Within r²SCAN, orthorhombic SnP4O11 [Cmce] is found to have a hole mass parallel to the c-axis of 4.6 m₀, a hole mass along the b-axis of 7.8 m₀ and a hole effective mass along the a axis of 12 m₀.
orthorhombic Ba5In2Sb6 [Pbam] was studied in HSE06, where its calculated bandgap equals 0.45 eV.
Within HSE06, monoclinic RbBeSnCl5 [C2/c] is found to have a calculated minimum vertical gap between the valence and conduction bands of 3.81 eV, a calculated fundamental gap including spin–orbit effects of 3.50 eV and a calculated minimum direct band gap with spin-orbit coupling of 3.75 eV.
Within r²SCAN, cubic ScTaFe4 [F-43m] is found to have a distance between nearest iron atoms of 2.45 Å, a Sc–Fe nearest-neighbor distance of 2.88 Å and a Ta–Fe nearest-neighbor distance of 2.88 Å.